DFT results

r2SCAN+rVV10 gives tricarbonyl(1,3-cyclohexadiene)ruthenium adsorbed on a full inhibitor layer of acetylacetone (enol) (bound by Hacac → C5H7O2* + ½ H2; 2.5 per nm²) on pristine Ru(0001) (1.57 nm² cell) a shortest distance from the molecule's H to an inhibitor's C of 2.53 Å, a vertical position of the precursor's Ru atom relative to the topmost non-hydrogen atom of the unperturbed layer, positive above of 0.7 Å and a net Bader charge on the adsorbed molecule of -0.02 e.
r2SCAN+rVV10 gives (1-ethyl-1,4-cyclohexadiene)(ethylbenzene)ruthenium adsorbed on a full inhibitor layer of pyridine (bound by pyridine → C5H4N* + ½ H2; 4.5 per nm²) on TiN(100) (clean surface) (1.78 nm² cell) (remark: its electronic state is in doubt) a shortest distance from the molecule's H to an inhibitor's C of 2.54 Å, a vertical position of the precursor's Ru atom relative to the topmost non-hydrogen atom of the unperturbed layer, positive above of 3.2 Å and a net Bader charge on the adsorbed molecule of 0.01 e.
r2SCAN+rVV10 gives tetrakis(dimethylamido)hafnium adsorbed on a full inhibitor layer of 1-hexyne (bound by BuCCH → C6H9* + ½ H2; 6.1 per nm²) on pristine Cu(111) (1.48 nm² cell) a shortest distance from the molecule's H to an inhibitor's C of 2.72 Å, a vertical position of the precursor's Hf atom relative to the topmost non-hydrogen atom of the unperturbed layer, positive above of 4.3 Å and a net Bader charge on the adsorbed molecule of 0.01 e.